* one adsorbed Cu atom on an Ru(10-10) substrate: DFT (PBEsol) (remark: the same calculation in r2SCAN+rVV10 missed its lab check on barriers) surface migration energy by the hopping mechanism, easiest direction 0.299 eV, hopping barrier in the direction with the second-lowest diffusion barrier 0.846 eV
* symmetric Σ33 [1-10] (118) tilt GB of fcc-Cu: RPBE (remark: not checked against measurements; a lower structure may exist; may depend on the cell's size) work of separation 2.19 J m-2
* gas-phase dissociative ionization e⁻ + MnCp(OH) → MnCp⁺ + OH + 2 e⁻: ωB97M-V//ωB97X-D3(BJ) (remark: not checked against measurements) thermodynamic energy threshold E_thr at 0 K 10.86 eV
* reaction IrCp(CO)2(g) + 25/2 O3(g) → Ir(s) + 5 CO2(g) + 2 CO(g) + 25/2 O2(g) + 5/2 H2O(g): CCSD(T) with measured sublimation enthalpies reaction enthalpy ΔH at T = 298 K -45.81 eV
* adsorbed MoNI3 on β-phase Mo2N(001) with a mixed Mo–N termination: rev-vdW-DF2 (remark: this method missed its lab check; the program warned about an electronic state; some starts fell apart, so it may be short-lived) formation energy taking Mo(s), HI(g), NH3(g) and H2(g) as the reference states -5.85 eV
* wurtzite ZnO (P63mc), Ag on Zn's site: hybrid DFT (HSE06) distance between Ag and its nearest neighbor O in the +1 charge state 2.09 Å, Ag dopant offset from the lattice site at q = +1 0.09 Å, distance between Ag and its nearest neighbor O in the 0 charge state 2.08 Å, Ag dopant offset from the lattice site at q = 0 0.02 Å, distance between Ag and its nearest neighbor O in the -1 charge state 2.26 Å, Ag dopant offset from the lattice site at q = -1 0.15 Å
* surface-hydroxylated m-HfO2(-111) (2.3 OH_t and 2.3 OH_br per nm²), O atom (in C5MoO5; bonded to C; O-C 1.14 Å; one of 2 alike) of the adsorbed product of the step Mo(CO)6 → Mo(CO)5* + CO, adsorbed at an areal density of 0.76/nm²: HSE06 ΔSCF on r2SCAN+rVV10 geometries (remark: not checked against measurements; the product may have lower forms) core-level O 1s binding-energy shift (relative to O bonded to C in gaseous hexacarbonylmolybdenum) -1.09 eV
* parallel-stacked bilayer WS2 in AbA BcB registry, in-plane lattice strained +2% along both axes, site letters run upward, cations lowercase and anions uppercase: HSE06 on r2SCAN+rVV10 geometries (remark: not checked against measurements) VBM at Γ relative to the vacuum level above -5.634 eV, fraction of the VBM state localized on layer 1 from the bottom 46 %, fraction of the VBM state localized on layer 2 from the bottom 54 %, energy of the conduction band bottom at K with the top-side vacuum level set to zero -4.251 eV, CBM weight on layer 1 from the bottom 100 %, CBM weight on layer 2 from the bottom 0.00 %
* non-crystalline InGaZnO4 formed by cooling at 3 kelvin per picosecond, O atom (bonded to 1 Ga and 2 Zn at 1.79 to 2.02 Å), pristine structure from quench run 7: LAK on r2SCAN geometries (remark: such values missed their lab check; a learned potential made the glass) C_Q (e²qQ/h) of ¹⁷O 4.36 MHz
* (2×1) Si(100) with Cl on every dimer atom, one each, etch step (*Ge)2SiCl2 → the surface without it + SiCl2(g) (SiCl2 leaving; once the site has reacted with 1 Cl2; Ge in place of two of the site's Si neighbours), lateral cell area of 1.18 nm²: r2SCAN+rVV10 (remark: this method missed its lab check on desorption; includes the strain of a crowded layer) reaction energy to the separated products 1.23 eV, energy to desorb the gaseous product 0.32 eV
* ZrSiO4 (I41/amd, tetragonal), V_Zr, charge +1, spin 1/2, about C1 symmetry, nucleus: Zr with 8 O at 2.00 to 2.38 Å, 2.38 Å from the atom with the most spin: hybrid DFT (HSE06) (remark: the state is in doubt; the isotropic part is numerically unsure by about 3 MHz; the isotropic part lacks core polarization) isotropic hyperfine parameter a for zirconium-91 7.25 MHz
* the asymmetric 22.6° grain boundary (13 -11 3)/(7 13 -9) (Σ13) in bcc Mo: PBEsol + Landauer transport (remark: the same calculation in r2SCAN missed its lab check) resistance-area product 0.864 fΩ m², ⟨R⟩ for electrons impinging from the (13 -11 3) grain 51.0 %, ⟨R⟩ for electrons impinging from the (7 13 -9) grain 51.9 %, G/A (Landauer) 0.5960 ×10¹⁵ S/m²
* gas-phase dissociation Nb(NtBu)Cl⁻ → NbCl + NtBu⁻: ωB97M-V//ωB97X-D3(BJ) (remark: not checked against measurements; a ground state's spin is unsure) 0 K dissociation energy 6.44 eV
* the aqueous cleavage of the Zr-O bond of Zr(OH)3-OZr(OH)3 (a cluster model of ZrO2) by water, 3 further explicit waters, in pure water, hydrolysis: LC-ωPBE-D3(BJ)/SMD//B3LYP-D4 (remark: this method missed its lab check; the change with temperature is unreliable; the metal has fewer neighbors than in many solids, so may react far more easily than its film; the metal may hold too few waters; ωB97M-V's barriers on metals are below measured ones; forms with a further bridge, which can be much lower, were left out) log10 k (Eyring, per bond, k in s⁻¹, 80 °C, pure water) 4.6, log10 k (Eyring, per bond, k in s⁻¹, 160 °C, pure water) 6.0
* gas-phase dissociative ionization e⁻ + Si(NH2)(OMe)2 → Si(OMe)2⁺ + NH2 + 2 e⁻: r2SCAN-D4//ωB97X-D3(BJ) (remark: not checked against measurements) thermodynamic energy threshold E_thr at 0 K 10.85 eV
* O-vacancy defect near the interface of an amorphous HfO2 film on amorphous InGaZnO4, at a depth of 0.0 Å in amorphous HfO2 from interface 1, with 2 Hf, 1 In and 1 Zn nearest neighbors: TASK (remark: one site in one model; includes a wider rearrangement of the stack; not converged with the cell's size; a lower structure may be missing; the same calculation in HSE06 missed its lab check) effective correlation energy U for defect charge q = +1 -1.26 eV
* bare W(110) vs. amorphous Si3N4, NH2 and NH densities 4.3 and 4.3 nm⁻², initial uptake of bis(cyclopentadienyl)dimethylhafnium after the inhibitor (dimethylamino)trimethylsilane (100 Pa; a full layer wherever it stays), precursor pressure of 10 Pa: transition-state theory on optB88-vdW//r2SCAN+rVV10 (no better than guessing on published processes) (remark: r2SCAN+rVV10 missed its lab check on sticking probabilities; first steps on ideal surfaces, not a film's selectivity; one patch of a glass that a learned potential made; the limits are for a further step that takes 1 s or no time; the slab has a lower form; this approach missed its lab check on selectivity; uptake on W(110) is rough) lower limit of log10 of the uptake-rate ratio W(110)/Si3N4 at 250 °C -11.7, lower limit of log10 of the uptake-rate ratio W(110)/Si3N4 at 350 °C -11.6, upper limit of log10(R_W(110)/R_Si3N4) for uptake at 250 °C -9.9, upper limit of log10(R_W(110)/R_Si3N4) for uptake at 350 °C -8.4
* wurtzite GaN, Ru_i: DFT (r2SCAN) (remark: this charge state isn't settled) ruthenium Bader net charge at a total defect charge of 0 0.03 e
* slab model of the monoclinic Hf0.5Zr0.5O2 (001) surface (P21/c, free-standing, 8 cation layers), Hf/Zr/Hf/Zr plane sequence, bare faces: r2SCAN+rVV10 (remark: not checked against measurements) mean cation–anion bond length in cation layer 1 (numbered from the higher-vacuum-level side) 2.062 Å, mean cation–anion bond length in cation layer 2 (numbered from the higher-vacuum-level side) 2.125 Å, mean cation–anion bond length in cation layer 3 (numbered from the higher-vacuum-level side) 2.131 Å, mean cation–anion bond length in cation layer 4 (numbered from the higher-vacuum-level side) 2.132 Å, mean cation–anion bond length in cation layer 5 (numbered from the higher-vacuum-level side) 2.132 Å, mean cation–anion bond length in cation layer 6 (numbered from the higher-vacuum-level side) 2.130 Å
* a single Ni adatom at an A step (with a square microfacet) of Co(0001): transition-state theory on r2SCAN+rVV10 with RPBE's prefactor (remark: this method missed its lab check on barriers; the prefactor is assumed, and may be tenfold off) step-down rate per path via exchange with a step-edge atom at 25 °C 3.6e+09 s⁻¹, step-down rate per path via exchange with a step-edge atom at 100 °C 1.4e+10 s⁻¹, step-down rate per path via exchange with a step-edge atom at 250 °C 6.1e+10 s⁻¹
* an adatom of Ni on free-standing monolayer 2H-MoS2: r2SCAN+rVV10 charge state with the lowest formation energy at midgap EF 0.00 e
* loss of the CH3CH(CH2)CH3 ligand from Al(CH3CH(CH2)CH3)I2* to form AlI2* and CH3CH(CH2)CH3* on the Al-terminated (110) surface of Al3Ta: harmonic transition-state theory on optB88-vdW//rev-vdW-DF2 (remark: the same calculation in rev-vdW-DF2 missed its lab check on barriers; no saddle was found on the path) log10(k1/s⁻¹), forward step, T = 200 °C 8.6, log10(k1/s⁻¹), forward step, T = 300 °C 9.6, log10(k1/s⁻¹), forward step, T = 400 °C 10.3, log10 of the reverse rate constant in s⁻¹ at 300 °C, per site at unit coverages 13.1, log10 of the reactive sticking coefficient at 300 °C 0.0
* gas-phase ion-pair dissociation e⁻ + As(O)H → AsO⁺ + H⁻ + e⁻: CCSD(T)//ωB97X-D3(BJ) (remark: not checked against measurements) thermodynamic energy threshold E_thr at 0 K 10.05 eV
* BaOs4Sb12 (barium osmium antimonide) (Im-3, cubic), cell and coordinates from the r²SCAN meta-GGA: r2SCAN with spin–orbit coupling + Boltzmann transport with a constant relaxation time (remark: the same calculation in r2SCAN missed its lab check on Hall coefficients for a constant mean free path) weak-field ordinary Hall coefficient at 295 K 26.5 ×10⁻¹⁰ m³/C
* RhF⁺ formation from gas-phase RhF2 (e⁻ + RhF2 → RhF⁺ + F + 2e⁻): ωB97M-V//ωB97X-D3(BJ) (remark: not checked against measurements) thermodynamic energy threshold E_thr at 0 K 13.48 eV
* gaseous Mo(CO)(N2), name: carbonyl(dinitrogen)molybdenum: ωB97M-V//ωB97X-D3(BJ) (remark: not checked against measurements; a ground state's spin is unsure; spin-contaminated) adiabatic electron affinity 0.78 eV, E(neutral) − E(anion) at the anion's equilibrium geometry 1.05 eV
* sphalerite-type Al0.75Sc0.25N with B occupying 4.17% of the cation sublattice, fully relaxed, single Al34Sc12B2N48 SQS: DFT (r2SCAN) (remark: not checked against measurements) a-axis lattice constant 4.466 Å
* amorphous In-Ga-Zn oxide (In:Ga:Zn = 2:1:1), O atom (bonded to 2 In and 1 Ga; to 2 In and 2 Ga without the defect; 3.87 Å from the defect) at interstitial H (charge +1; as a hydroxyl; nearest metals Zn at 2.4 Å, Ga at 2.5 Å, In at 2.6 Å, In at 2.7 Å and In at 2.7 Å): DFT (r2SCAN) (remark: such values missed their lab check; a learned potential made the glass; the sign means little, as η is near 1) C_Q (e²qQ/h) of ¹⁷O -4.01 MHz, electric-field-gradient (EFG) asymmetry η 0.99
* pristine Rh(111) surface, reaction MoCl5 → MoCl4* + Cl* (dissociative adsorption), 0.99 nm² slab cell: transition-state theory on RPBE//r2SCAN+rVV10 (remark: r2SCAN+rVV10 missed its lab check on barriers; its electronic state is in doubt; r2SCAN+rVV10's magnetism here may be an artefact) log10 of the rate constant in s⁻¹ from the adsorbed state at 100 °C 11.1, log10 of the rate constant in s⁻¹ from the adsorbed state at 200 °C 11.5, log10 of the rate constant in s⁻¹ from the adsorbed state at 300 °C 11.7, log10 of the rate constant in s⁻¹ from the adsorbed state at 400 °C 11.9
* gas-phase reaction Al(dmap)(CH3)2 → Al(dmap) + C2H6, dmap: 1-dimethylamino-2-propoxide: optB88-vdW//PBE0-D3(BJ) (remark: not checked against measurements) ΔH_298K of reaction 153.6 kJ mol⁻¹
* bixbyite In2O3, Ni_In, charge 0, spin 1/2, on the In site with 6 O at a mean 2.18 Å, about Ci symmetry, nucleus: In with 6 O at 2.13 to 2.24 Å, 3.27 Å from the atom with the most spin, mean of 2 alike: hybrid DFT (HSE06) (remark: the isotropic part lacks core polarization) smallest-magnitude principal component of the indium-115 hyperfine interaction 10.8 MHz, intermediate-magnitude principal value of the ¹¹⁵In hyperfine tensor 11.1 MHz, largest-magnitude principal value of the ¹¹⁵In hyperfine tensor 12.4 MHz
* amorphous TiO2 with 4.1 OH per nm², reaction O-H* + MoCl5 → O-MoCl4* + HCl at a full inhibitor layer of aniline (bound by aniline + OH* → C6H6N* + H2O; 2.7 per nm²), 1.46 nm² cell: optB88-vdW//r2SCAN+rVV10 (remark: not checked against measurements; from a constrained structure, not a true saddle; its electronic state is in doubt; one patch of a glass that a learned potential made; the products lie above the transition state) transition-state level, with the zero of energy at the separated reactants -0.56 eV, change in transition-state energy due to the inhibitor (inhibited − uninhibited, most favorable site on each) 0.33 eV